Computed values

sapphire (Al2O3), interstitial H neighboring a substitutional C impurity at the O site (H_i–C_O), net charge -1 e
functional: DFT (r2SCAN)
Q_Al (Bader, single atom at r = 1.8 Å from the defect centre): 2.48 e
Q_Al (Bader, single atom at r = 1.9 Å from the defect centre): 2.48 e
Q_Al (Bader, single atom at r = 2.0 Å from the defect centre): 2.46 e
Q_Al (Bader, single atom at r = 2.3 Å from the defect centre): 2.49 e
Q_O (Bader, single atom at r = 2.3 Å from the defect centre): -1.68 e
O Bader charge (mean of 2 atoms, 2.5 Å from defect centre): -1.68 e

AlN, N vacancy neighboring a substitutional O impurity at the N site (V_N–O_N), charge -2, atom: Al with 2 N at 2.09 to 2.11 Å, 3 Al at 2.53 to 2.54 Å and 1 O at 2.59 Å, 1.3 Å from the defect
functional: DFT (r2SCAN)
ground-state partial charge on aluminum from Bader analysis: 1.62 e
change in Al Bader charge relative to the perfect crystal: -0.78 e

pristine NiAl(110), surface Al atom (bonded to 8 Ni and 5 Al, and to C of the adsorbate; 2.0 Å below the adsorbate-free surface's top heavy atom) beside reacted CF (split into C (on Al and Ni) and F (on Al)), adsorbate coverage of 1.08 per nm²
functional: r2SCAN on r2SCAN+rVV10 geometries
remark: other products may be lower
Bader effective charge of aluminum in the ground state: 1.89 e
QTAIM charge of Al in the presence of the core hole, including the hole's charge: 0.30 e

bare RuAl(110), surface Al atom (bonded to 6 Ru and 4 Al, and to 2 C and Ru of the adsorbate; 0.1 Å below the adsorbate-free surface's top heavy atom) beside reacted tricarbonyl(2,3-dimethylbutadiene)ruthenium (split into C8H10O2Ru (on Al and Ru) and CO (on Ru)), coverage 1.00 per nm²
functional: r2SCAN on r2SCAN+rVV10 geometries
remark: other products may be lower
Bader effective charge of aluminum in the ground state: 2.05 e
QTAIM charge of Al in the presence of the core hole, including the hole's charge: 0.74 e